Computed values

AlScInN3 in C2/c, C2 order with 71% unlike pairs
functional: PBEsol
formation energy: -1.0 eV/atom

rock-salt zinc(II) sulfide
functional: LDA
remark: doubtful: it includes the strain energy of another functional's geometry
formation energy: -0.6 eV/atom
measured: ZnS (phase not stated): formation enthalpy -1.07 eV/atom (298 K)

Mn₆In₂CN in P4/mmm
functional: LDA
remark: doubtful: it includes the strain energy of another functional's geometry
formation energy: -0.2 eV/atom

ZrTa₂TiSi₄ in Pmmm
functional: PET-OMat-S (machine-learned potential)
formation energy: -0.4 eV/atom

Mg₄As₂O₉ in P3̄, P-3 order with 25% unlike pairs
functional: r²SCAN
remark: doubtful: it includes the strain energy of another functional's geometry
formation energy: -1.9 eV/atom

Zr₆AlSiC₄ in P6̄m2
functional: PBEsol
formation energy: -0.9 eV/atom

In₅GaSbAs₅ in Cm
functional: PBEsol
formation energy: -0.2 eV/atom

ZrRuSiN in R3m
functional: PET-OMat-S (machine-learned potential)
remark: doubtful: it relaxed to a cell whose proportions differ from the given one's by over 8%
formation energy: -0.5 eV/atom

In6Se7 in P21/m
functional: PBE
remark: doubtful: it includes the strain energy of another functional's geometry
formation energy: -0.5 eV/atom

TaNb3P4 in Cc, Cc order with 38% unlike pairs
functional: WC
remark: doubtful: it includes the strain energy of another functional's geometry
formation energy: -1.1 eV/atom

Gd2V2Cr2P5 in Ibam
functional: PBE+U
formation energy: -0.7 eV/atom

ZrWGe in P3m1
functional: PBE
formation energy: 0.1 eV/atom

Hf₂ZrCN₂ in C2, C2 order
functional: RPBE
remark: doubtful: it includes the strain energy of another functional's geometry
formation energy: -1.5 eV/atom

SnSrNb₂O₆ in P4/mmm
functional: LAK
remark: doubtful: it includes the strain energy of another functional's geometry
formation energy: -2.5 eV/atom

RuCu₄ in R3̄m
functional: MS2
remark: doubtful: it includes the strain energy of another functional's geometry
formation energy: 0.1 eV/atom

HfTi₂Nb₂N₅ in R3m
functional: PBEsol
formation energy: -1.7 eV/atom

aurous sulfate in Fddd
functional: r2SCAN+D4
formation energy: -0.7 eV/atom

TlSbO3 in R-3
functional: PBE
remark: doubtful: it includes the strain energy of another functional's geometry
formation energy: -1.3 eV/atom

CrVBi₂ in P3̄m1
functional: PBEsol
formation energy: 0.4 eV/atom

Al3PAs2 in Imm2
functional: PET-OMat-S (machine-learned potential)
formation energy: -0.5 eV/atom

titanium orthosilicate in C2
functional: MACE-MPA-0 (machine-learned potential)
formation energy: -3.1 eV/atom

IrPt₂TiSi₄ in Pm
functional: PBE
formation energy: -0.6 eV/atom

LaNi₂Ge₂ in I4/mmm
functional: PET-OMat-S (machine-learned potential)
formation energy: -0.7 eV/atom

NaCl-type indium(II) selenide
functional: r²SCAN
formation energy: -0.5 eV/atom
measured: InSe (phase not stated): formation enthalpy -28.2 kcal/mol (298 K, combustion calorimetry)